DFT results

compound  system  theory  remark  result
amorphous In-Ga-Zn-O (In:Ga:Zn = 2:1:2)  O atom (neighbours Ga at 1.82 Å (which has 4 O), Zn at 2.01 Å (4 O), In at 2.28 Å (5 O), In at 2.46 Å (6 O); 3.28 Å from the defect) at an O vacancy (charge +2; the missing O was bonded to 3 In; nearest metals In at 2.3 Å, In at 2.4 Å, In at 2.5 Å, Zn at 3.2 Å and In at 3.4 Å)  DFT-r2SCAN  not checked against measurements; a learned potential made the glass; includes a lasting rearrangement of the glass; without the cell's charged background, about 0.2 eV higher per unit of positive charge; with the core hole its sign may differ  initial-state O 1s binding-energy shift (relative to its element's mean in the defect-free film) 0.34 eV; initial-state O 1s binding-energy shift (relative to the same atom without the defect) 0.81 eV
MoCl4 adsorbate on the Si termination of Mo3Si(110) with an existing CH3 adlayer (7.4 CH3 nm⁻²)  1.35 nm² cell  RPBE//rev-vdW-DF2  the layer has a lower arrangement that the search missed; a rough estimate, and no saddle; the path's top lies elsewhere  energy to press the molecule through the layer, relative to the gas 2.64 eV
monoclinic HfO2 (-111) surface after fluorination (18.3 × 10¹⁴ F atoms/cm²)  C atom (bonded to O and 2 C) of intact adsorbed acetone, coverage 0.76 per nm²  r²SCAN+rVV10  the surface is metastable, as it has a lower form; a bond of the surface opens  bond length C-O 1.24 Å; bond length C-C 1.48 Å; height above the adsorbate-free surface's top heavy atom 1.0 Å
MoOCl4 adsorbed on Mo(321) precovered with 16.2 B per nm²  1.11 nm² cell  rev-vdW-DF2  this method missed its lab check on clean surfaces; it may split as it lands; the search may have missed a lower arrangement of the layer  adsorption energy (negative if bound) -3.86 eV; change in adsorption energy from the clean surface (positive if weaker) 3.01 eV